Calculated properties

When the Mn_6 cluster on the clean wurtzite ZnO(10-10) surface (best structure from the search, no reaction with the substrate) is calculated with rev-vdW-DF2 (remark: the same calculation in r2SCAN+rVV10 missed its lab check; the intact adatom is only metastable; a larger cell may hold a lower, longer shape), the energy gain per atom on clustering of isolated adatoms (positive if clustering is favorable) is 0.13 eV and the detachment energy of one atom to an isolated adatom is 0.14 eV.
When a cluster of 3 Sn atoms on the bare ZrN(100) surface (best structure from the search, no reaction with the substrate) is calculated with r²SCAN+rVV10 (remark: this method missed its lab check), the energy gain per atom on clustering of isolated adatoms (positive if clustering is favorable) is -0.18 eV, the detachment energy of one atom to an isolated adatom is -0.23 eV and the E_b = (E_slab + n E_atom − E_cluster/slab)/n is 3.71 eV.
When a 3-atom Mn nanocluster on Ru(0001) with O occupying 25% of the hcp hollows in a (2×2) superstructure (best structure from the search, no reaction with the substrate) is calculated with PBEsol (remark: the same calculation in r2SCAN+rVV10 missed its lab check; rests on an intact structure that is metastable against reacting with the surface), the energy gain per atom on clustering of isolated adatoms (positive if clustering is favorable) is 0.35 eV, the detachment energy of one atom to an isolated adatom is 0.59 eV and the E_b = (E_slab + n E_atom − E_cluster/slab)/n is 3.83 eV.
When an Co cluster (n = 3) deposited on α-cristobalite SiO2(101) with 4.9 Q³ (single) silanols per nm² (best structure from the search, no reaction with the substrate) is calculated with r²SCAN+rVV10 (remark: this method missed its lab check; may include a change of the surface itself; rests on an intact structure that is metastable against reacting with the surface), the energy gain per atom on clustering of isolated adatoms (positive if clustering is favorable) is 1.05 eV, the detachment energy of one atom to an isolated adatom is 1.41 eV and the E_b = (E_slab + n E_atom − E_cluster/slab)/n is 1.89 eV.
We ran PBEsol on Ti4 cluster on Ag(111) (best structure from the search, no reaction with the substrate) (remark: the same calculation in r2SCAN+rVV10 missed its lab check) and found that its energy gain per atom on clustering of isolated adatoms (positive if clustering is favorable) is 1.19 eV, its detachment energy of one atom to an isolated adatom is 1.55 eV, its E_form per atom (vs. bulk metal) is 1.55 eV, its E_b = (E_slab + n E_atom − E_cluster/slab)/n is 4.28 eV and its E_frag (2 + 2 atoms, fragments adsorbed) is 1.79 eV.
When a cluster of 4 Re atoms on the bare GaN(10-10) surface (best structure from the search, no reaction with the substrate) is calculated with rev-vdW-DF2 (remark: the same calculation in r2SCAN+rVV10 missed its lab check; rests on an intact structure that is metastable against reacting with the surface), the energy gain per atom on clustering of isolated adatoms (positive if clustering is favorable) is 1.61 eV, the detachment energy of one atom to an isolated adatom is 2.63 eV and the E_frag (2 + 2 atoms, fragments adsorbed) is 2.08 eV.
We ran HSE06+D3(BJ)//r²SCAN+rVV10 on a cluster of 6 In atoms on the bare InP(110) surface (best structure from the search, no reaction with the substrate) (remark: the same calculation in r2SCAN+rVV10 missed its lab check; the flat form isn't level) and found that its energy gain per atom on clustering of isolated adatoms (positive if clustering is favorable) is 0.43 eV, its E_b = (E_slab + n E_atom − E_cluster/slab)/n is 2.55 eV and its E_frag (4 + 2 atoms, fragments adsorbed) is 1.05 eV.
We ran PBEsol on a cluster of 4 Nb atoms on the bare GaAs(110) surface (best structure from the search, no reaction with the substrate) (remark: the same calculation in r2SCAN+rVV10 missed its lab check; a much lower form counts as reacted only by a slightly stretched bond; a larger cell may hold a lower, longer shape; rests on an intact structure that is metastable against reacting with the surface; the flat form isn't level) and found that its energy gain per atom on clustering of isolated adatoms (positive if clustering is favorable) is 1.05 eV, its E_form per atom (vs. bulk metal) is 1.48 eV and its E_frag (2 + 2 atoms, fragments adsorbed) is 1.62 eV.
When Nb4 cluster on Co(0001) (best structure from the search, no reaction with the substrate) is calculated with r²SCAN+rVV10 (remark: this method missed its lab check; the program warned about an electronic state), the energy gain per atom on clustering of isolated adatoms (positive if clustering is favorable) is 0.24 eV, the detachment energy of one atom to an isolated adatom is 0.50 eV, the E_form per atom (vs. bulk metal) is 1.02 eV, the E_b = (E_slab + n E_atom − E_cluster/slab)/n is 5.74 eV and the E_frag (2 + 2 atoms, fragments adsorbed) is 1.42 eV.
We ran r²SCAN+rVV10 on a 2-atom Mn cluster on bare WC(0001), ending in W (lowest form found, unreacted with the surface) (remark: this method missed its lab check) and found that its energy gain per atom on clustering of isolated adatoms (positive if clustering is favorable) is 0.08 eV, its detachment energy of one atom to an isolated adatom is 0.16 eV and its E_b = (E_slab + n E_atom − E_cluster/slab)/n is 3.14 eV.
We ran rev-vdW-DF2 on 4-atom Nb cluster on clean Ge(100), p(2×2) asymmetric-dimer reconstruction (best structure from the search, no reaction with the substrate) (remark: the same calculation in r2SCAN+rVV10 missed its lab check; may include a change of the surface itself; an atom lies within the surface; the flat form isn't level) and found that its energy gain per atom on clustering of isolated adatoms (positive if clustering is favorable) is 0.43 eV and its detachment energy of one atom to an isolated adatom is 0.91 eV.
When Sn_6 on Mo(110)-(2×1)-O (0.5 ML, threefold hollow sites) (best structure from the search, no reaction with the substrate) is calculated with r²SCAN+rVV10 (remark: this method missed its lab check; a larger cell may hold a lower, longer shape; rests on an intact structure that is metastable against reacting with the surface), the energy gain per atom on clustering of isolated adatoms (positive if clustering is favorable) is -0.01 eV, the detachment energy of one atom to an isolated adatom is 0.06 eV, the E_b = (E_slab + n E_atom − E_cluster/slab)/n is 3.58 eV, the E_frag (4 + 2 atoms, fragments adsorbed) is 0.32 eV and the E_frag (3 + 3 atoms, fragments adsorbed) is 0.14 eV.
We ran r²SCAN+rVV10 on a cluster of 6 tantalum atoms on adsorbate-free CoSi2(111) whose surface is a Si-Co-Si trilayer (best structure from the search, no reaction with the substrate) (remark: this method missed its lab check; a much lower form may have been missed; a larger cell may hold a lower, longer shape; the program warned about an electronic state; the heaped form may be barely stable, or a saddle) and found that its energy gain per atom on clustering of isolated adatoms (positive if clustering is favorable) is -0.91 eV, its detachment energy of one atom to an isolated adatom is -0.51 eV, its E_form per atom (vs. bulk metal) is 0.56 eV and its E_b = (E_slab + n E_atom − E_cluster/slab)/n is 7.75 eV.
We ran r²SCAN+rVV10 on In_2 on TiN(111):NH, with NH in all sites of the next N layer (best structure from the search, no reaction with the substrate) (remark: this method missed its lab check; an idealized termination) and found that its energy gain per atom on clustering of isolated adatoms (positive if clustering is favorable) is -0.12 eV, its detachment energy of one atom to an isolated adatom is -0.24 eV and its E_b = (E_slab + n E_atom − E_cluster/slab)/n is 1.89 eV.
When Zn6 cluster on Ta(110) (best structure from the search, no reaction with the substrate) is calculated with RPBE (remark: the same calculation in r2SCAN+rVV10 missed its lab check; a much lower form may have been missed; a cluster changed between flat and heaped in this method), the energy gain per atom on clustering of isolated adatoms (positive if clustering is favorable) is 0.00 eV, the detachment energy of one atom to an isolated adatom is -0.03 eV, the E_form per atom (vs. bulk metal) is -0.44 eV, the E_b = (E_slab + n E_atom − E_cluster/slab)/n is 1.18 eV, the E_frag (4 + 2 atoms, fragments adsorbed) is -0.03 eV and the E_frag (3 + 3 atoms, fragments adsorbed) is -0.02 eV.
When a cluster of 3 Mo atoms on the bare IrO2(110) surface (best structure from the search, no reaction with the substrate) is calculated with r²SCAN+rVV10 (remark: this method missed its lab check; may include a change of the surface itself; rests on an intact structure that is metastable against reacting with the surface; the thin slab distorts), the energy gain per atom on clustering of isolated adatoms (positive if clustering is favorable) is 0.34 eV, the detachment energy of one atom to an isolated adatom is 0.28 eV, the E_form per atom (vs. bulk metal) is 0.57 eV and the E_b = (E_slab + n E_atom − E_cluster/slab)/n is 5.42 eV.